Computed values

compound & space group & system & experimental value & theory & remark & m_e* [m_e] \\
\hline
Cs4ClBr3 & Cmmm & -0.5% biaxial strain in the (001) plane & - & PBE+D4 & - & 0.33 \\
zinc-blende boron antimonide & - & - & - & PBE & - & 0.33 \\
cubic ordered Ga0.25Al0.75N & P-43m & - & - & LDA & - & 0.43 \\
Mg2ZnHgSTe3 & Pmm2 & -1% biaxial strain in the (001) plane & - & r2SCAN & - & 0.15 \\
HfSi5C6 & Pm & - & - & GFN1-xTB (tight binding) & - & 0.66 \\
monoclinic GeSi2O6 & C2 & - & - & PBE & - & 0.63 \\
hexagonal InScO3 & P6_3/mmc & - & - & rev-vdW-DF2 & - & 0.30 \\
monoclinic Cd3SO6 & P2_1/m & - & - & rev-vdW-DF2 & doubtful: the gap is so narrow that the bands may be inverted & 0.26 \\
orthorhombic perovskite barium metatitanate & - & uniaxially strained by +1% along [010] & unstrained BaTiO3 (P4mm): electron mass = 6.5 m_e & PBEsol & - & 0.73 \\
orthorhombic ordered Hf0.5Ti0.5O2 & Pnc2 & +2.4% (001) biaxial strain, out-of-plane dimension fixed & - & LAK & - & 2.10 \\
monoclinic ordered GeS0.25Se0.75 & Pm & +2% biaxial strain parallel to (001) & - & LDA & - & 0.25 \\
trigonal SnSi5C6 & P3m1 & -1.6% biaxial strain parallel to (0001) & - & PBE+D3 & - & 0.48 \\